Simulation summary

Within optB86b-vdW, Pb3RuY3Ge2 (space group P-62m, no. 189) (cell parameters taken from Y3RuGa3Ge2) (remark: doubtful) is found to have a DOS near E_F (about ±0.2 eV) of 0.445 states/eV per atom.
ULiO3 (space group R-3c, no. 167) was studied in PBEsol+SOC, where its highest spin moment of any atom equals 0.782 μB and its maximum absolute local orbital moment equals 1.046 μB.
Mg4CoSTe4 (space group I-4) was studied in PET-OMat-S (machine-learned potential), where its bulk modulus B equals 40 GPa.
WCuO3F2 (space group P2_1/m, no. 11) (at 4 gigapascals) was studied in PBEsol, where its highest spin moment of any atom equals 0.681 μB.